DFT results

Formula  Symmetry  Case  Functional  Remark  Result
MgTa<sub>3</sub>Fe<sub>8</sub>  Cm  -  PBEsol  doubtful: it relaxed to a cell whose proportions differ from the given one's by over 8%  density of states within about 0.4 eV of the Fermi energy 1.009 states/eV per atom; electron spin polarization in an energy window around E<sub>F</sub> -10.46 %; largest atomic spin magnetic moment 1.653 Bohr magnetons
Ni<sub>2</sub>Cu<sub>3</sub>Al<sub>3</sub>  P-62m  Zn dopant on an Al site (ZnAl), 1 of 9 replaced  HSE06  -  density of states within about 0.4 eV of the Fermi energy 0.254 states/eV per atom
Zr<sub>5</sub>Sn<sub>3</sub>S  P6<sub>3</sub>/mcm  -  vdW-DF-C09  -  density of states within about 0.4 eV of the Fermi energy 0.517 states/eV per atom
Ti<sub>2</sub>Al<sub>5</sub>  I4/mmm  neutral Al antisite on the Ti site (AlTi), calculated in a cell of 35 atoms  OFR2  -  density of states within about 0.4 eV of the Fermi energy 0.645 states/eV per atom
Mg<sub>2</sub>Sc<sub>3</sub>Cu  P4/mmm  Li dopant on a Mg site (LiMg), 1 of 8 replaced  r²SCAN+SOC  -  density of states within about 0.4 eV of the Fermi energy 0.868 states/eV per atom
Ba<sub>2</sub>TaS<sub>2</sub>Se<sub>2</sub>  I4/mmm  neutral Se vacancy (VSe), calculated in a cell of 35 atoms  r²SCAN+rVV10  -  density of states within about 0.4 eV of the Fermi energy 0.406 states/eV per atom
Cu3Au-type VPt<sub>3</sub>  -  Sr dopant on a vanadium site (Sr<sub>V</sub>), 1 of 8 replaced  r2SCAN  -  density of states within about 0.4 eV of the Fermi energy 0.862 states/eV per atom; electron spin polarization in an energy window around E<sub>F</sub> 52.07 %; largest atomic spin magnetic moment 1.787 Bohr magnetons
NbSe<sub>2</sub>  P6<sub>3</sub>/mmc  S dopant on a Se site (SSe) (site 2 of 2), 1 of 32 replaced  MS0  doubtful: the cells may differ in a second way, such as a distortion that only some of them made, so their differences needn't come from the stated change  density of states within about 0.4 eV of the Fermi energy 0.565 states/eV per atom